formula & space group & theory & remark & result \\
\hline
MgRhPuO6 & P-31c & r2SCAN shifted to the HSE06 gap & - & long-wavelength index of refraction 2.76; high-frequency relative permittivity 7.62; n at 589 nm 3.55; static electronic birefringence 0.608; birefringence at 589 nm 0.955; photon energy hν at the 1 per micron onset of direct absorption 1.95 eV \\
PdSn3 & Cmce & DFT-r2SCAN & metallic, and in good metals electrons carry most of the heat & K/G 2.44; v_l 3.66 km s⁻¹; v_t 1.89 km s⁻¹; Debye velocity 2.11 km s⁻¹; Debye temperature 221 K; minimum lattice thermal conductivity κ_min 0.51 W/m-K \\
BaGaSn2 & P21/m & DFT-r2SCAN & - & R at λ = 450 nm 57 %; R at λ = 550 nm 52 %; R at λ = 633 nm 50 %; R at λ = 650 nm 50 % \\
Cs2BaPu2O7 & I4/mmm & r2SCAN+U & - & average partial charge on cesium by Bader partitioning 0.85 e; average partial charge on barium by Bader partitioning 1.59 e; average partial charge on plutonium by Bader partitioning 2.57 e; average partial charge on oxygen by Bader partitioning -1.20 e \\